Calculated properties

[r²SCAN+D3(BJ)] NbW2MoSe8 in P3m1, no. 156, substitutional In impurity at the W site (InW) (site 2 of 2), site fraction 1/8: substitutional energy = 4.0 eV
[PBE0@PBE] ordered Si0.5Ge0.5 in Ama2, no. 40, (1 0 0)-oriented surface, 3.9 Å thick hydrogen-passivated film: computed minimum direct band gap = 3.485 eV
[DFT-PBEsol] CrN in P-6m2: heat of formation = -0.8 eV/atom [experiment: CrN (fcc, Fm-3m): formation enthalpy = -123.5 kJ/mol (298 K)]
[DFT-PBE] monoclinic Nb6C5, (1 1 0)-oriented surface, film 4.5 angstroms in thickness: near-Fermi-level density of states (DOS, window half-width ≈ 0.2 eV) = 0.723 states/eV per atom
[DFT-PBE] tetragonal SiS2 in I-42d, no. 122, (1 1 0)-oriented surface, film 10.0 angstroms in thickness: computed minimum direct band gap = 2.474 eV
[HSE06@PBE] AlBN2 in P3m1, no. 156, ε_biaxial = -1.6%, strain plane (0001): computed width of the largest electronic gap close to EF = 5.313 eV, computed HOMO-LUMO energy gap ΔEHL = 5.313 eV
[PET-OMat-S (machine-learned potential)] VMoB4 in Pmmm, no. 47, neutral B vacancy (Vac_B) (site 2 of 2), 24-site supercell, all Δμ = 0 relative to the elemental phases: defect formation enthalpy ΔHf = -0.1 eV
[PET-MAD-S 1.6 (machine-learned potential)] Sn2Pb2SeS3 in P4/mmm, no. 123: bulk modulus B0 = 54 GPa
[MACE-MPA-0 (machine-learned potential)] CoCu in P-6m2: c44 = 46.98 GPa, VRH Poisson's ratio = 0.337, polycrystalline longitudinal elastic wave velocity vl = 5.210 km s⁻¹, polycrystalline shear wave velocity = 2.581 km s⁻¹, θD from elastic constants = 382.8 K
[DFT-PBEsol] scheelite-type PbWO4, (0 0 1)-oriented surface, film 12.3 angstroms in thickness: electron affinity (EA) = 4.2 eV
[PW91] CoCu3 in Pm-3m, no. 221, (1 1 1)-oriented surface, film 6.1 angstroms in thickness: near-Fermi-level density of states (DOS, window half-width ≈ 0.2 eV) = 1.043 states/eV per atom, spin polarization near the Fermi level = -72.47 %, maximum atom-resolved spin moment = 1.437 μB
[DFT-PBEsol] LiRh in P-6m2, no. 187, (11-20)-oriented surface, film 6.6 angstroms in thickness (remark: doubtful): near-Fermi-level density of states (DOS, window half-width ≈ 0.2 eV) = 1.135 states/eV per atom